With PET-OMAD-S (machine-learned potential), we obtain for Zn4N (space group Pm-3m) a VRH shear modulus G of 17.26 GPa, an isotropic Young's modulus in the Voigt–Reuss–Hill (VRH) scheme of 48.93 GPa, a C11 of 119.5 GPa, a C12 of 88.36 GPa, a C44 of 18.50 GPa and a Poisson's ratio (Hill) of 0.417.

Calculations on GaFe2Ti (space group P4/mmm) with MACE-MPA-0 (machine-learned potential) yield a VRH shear modulus G of 84.46 GPa, an isotropic Young's modulus in the Voigt–Reuss–Hill (VRH) scheme of 215.8 GPa, a C11 of 294.6 GPa, a C12 of 97.72 GPa, a C13 of 130.6 GPa and a C33 of 177.1 GPa.

Calculations on molybdenum(VI) tetrachloride oxide (MoOCl4) (space group I4) with rev-vdW-DF2 yield a VRH shear modulus G of 9.88 GPa, an isotropic Young's modulus in the Voigt–Reuss–Hill (VRH) scheme of 24.17 GPa, a C11 of 18.86 GPa, a C12 of 9.98 GPa and a C13 of 7.92 GPa.

With Stillinger-Weber (force field), we obtain for HgCdSSe (space group P3m1) a VRH shear modulus G of 27.75 GPa, an isotropic Young's modulus in the Voigt–Reuss–Hill (VRH) scheme of 72.10 GPa, a C11 of 99.89 GPa, a C12 of 42.83 GPa, a C13 of 37.82 GPa and a C33 of 102.1 GPa.

With SevenNet-0 (machine-learned potential), we obtain for SnAg2SrS3Se (space group P2_1) a VRH shear modulus G of 9.70 GPa, an isotropic Young's modulus in the Voigt–Reuss–Hill (VRH) scheme of 26.09 GPa, an ω_max(Γ) of the simulation cell of 305.4 1/cm, an energy difference ΔE with respect to the P1 ordered configuration of -1.171 meV/atom, a Poisson's ratio (Hill) of 0.346 and an aggregate compressional wave velocity VP of 2.908 km s⁻¹.

With SevenNet-l3i5 (machine-learned potential), we obtain for Cu5Pt (space group Cmmm) (P = 5 GPa) a VRH shear modulus G of 53.86 GPa, an isotropic Young's modulus in the Voigt–Reuss–Hill (VRH) scheme of 148.7 GPa, a Poisson's ratio (Hill) of 0.380, an aggregate compressional wave velocity VP of 4.882 km s⁻¹, an aggregate shear-wave velocity VS of 2.147 km s⁻¹ and a Debye temperature from elastic wave velocities of 313.9 K.

Calculations on HfFeMnGe2 (space group I-4m2) with r²SCAN (remark: doubtful) yield a VRH shear modulus G of 56.98 GPa, an isotropic Young's modulus in the Voigt–Reuss–Hill (VRH) scheme of 149.3 GPa, a C11 of 172.9 GPa, a C12 of 134.1 GPa, a C13 of 87.27 GPa and a C33 of 216.3 GPa.

Calculations on In6Sr4O12S (space group I-43m) with r²SCAN yield a VRH shear modulus G of 12.47 GPa, an isotropic Young's modulus in the Voigt–Reuss–Hill (VRH) scheme of 35.19 GPa, a C11 of 76.83 GPa, a C12 of 61.00 GPa and a C44 of 16.90 GPa.

Calculations on InAlPBi (space group P3m1) with PET-OMat-S (machine-learned potential) yield a VRH shear modulus G of 13.05 GPa, an isotropic Young's modulus in the Voigt–Reuss–Hill (VRH) scheme of 35.40 GPa, a C11 of 50.27 GPa, a C12 of 31.17 GPa, a C13 of 32.88 GPa and a C33 of 87.28 GPa.

With r²SCAN, we obtain for Tl2SCl4Br2 (space group I4/mmm) a VRH shear modulus G of 9.72 GPa, an isotropic Young's modulus in the Voigt–Reuss–Hill (VRH) scheme of 25.02 GPa, a C11 of 33.71 GPa, a C12 of 9.93 GPa and a C13 of 14.95 GPa.

Calculations on Al3NiRu4 (space group P4/mmm) with MACE-MPA-0 (machine-learned potential) yield a VRH shear modulus G of 109.1 GPa, an isotropic Young's modulus in the Voigt–Reuss–Hill (VRH) scheme of 277.6 GPa, a C11 of 361.2 GPa, a C12 of 110.1 GPa, a C13 of 142.0 GPa and a C33 of 315.9 GPa.

Calculations on Ir4Zr3Ge4 (space group Immm) with PET-OMat-S (machine-learned potential) yield a VRH shear modulus G of 75.38 GPa, an isotropic Young's modulus in the Voigt–Reuss–Hill (VRH) scheme of 198.8 GPa, a Poisson's ratio (Hill) of 0.319, an aggregate compressional wave velocity VP of 4.893 km s⁻¹, an aggregate shear-wave velocity VS of 2.522 km s⁻¹ and a Debye temperature from elastic wave velocities of 327.1 K.

With SevenNet-l3i5 (machine-learned potential), we obtain for Cu5Ir3 (space group P4mm) a VRH shear modulus G of 55.38 GPa, an isotropic Young's modulus in the Voigt–Reuss–Hill (VRH) scheme of 149.2 GPa, a C11 of 218.5 GPa, a C12 of 165.1 GPa, a C13 of 140.2 GPa and a C33 of 167.6 GPa.

Calculations on Hg4ZnSeTe4 (space group Cm) with r²SCAN yield a VRH shear modulus G of 15.45 GPa, an isotropic Young's modulus in the Voigt–Reuss–Hill (VRH) scheme of 41.41 GPa, a Poisson's ratio (Hill) of 0.340, an aggregate compressional wave velocity VP of 2.937 km s⁻¹, an aggregate shear-wave velocity VS of 1.444 km s⁻¹ and a Debye temperature from elastic wave velocities of 151.0 K.

Calculations on Li2GeSe3 (space group Cm) with PBEsol (remark: doubtful: differences from other cells or methods may come from unequal k-meshes, smearings or other settings) yield a VRH shear modulus G of 6.65 GPa and an isotropic Young's modulus in the Voigt–Reuss–Hill (VRH) scheme of 18.16 GPa.

With SevenNet-l3i5 (machine-learned potential), we obtain for Al5ReMn2 (space group Amm2) a VRH shear modulus G of 43.43 GPa, an isotropic Young's modulus in the Voigt–Reuss–Hill (VRH) scheme of 117.7 GPa, a Poisson's ratio (Hill) of 0.355, an aggregate compressional wave velocity VP of 5.535 km s⁻¹, an aggregate shear-wave velocity VS of 2.625 km s⁻¹ and a Debye temperature from elastic wave velocities of 363.1 K.